Calculated properties

With r²SCAN, we obtain for Ca₂IrPt₃Al₄ (No. 115) a reflectance (450 nm) of 59 %, a reflectance (550 nm) of 60 %, a reflectance (633 nm) of 63 % and a reflectance (650 nm) of 63 %.